According to HSE06, tetragonal intermetallic Ta$_{5}$Au$_{3}$ in P4/mmm, no. 123 (on the lattice of Zr5Au3) has a theoretical VBM–CBM gap of 0.00 eV.
At the rev-vdW-DF2 level, hexagonal tantalum niobium tungsten sulfide (TaNb$_{2}$WS$_{8}$) in P$\bar{6}$m2, no. 187 shows a theoretical VBM–CBM gap of 0.00 eV.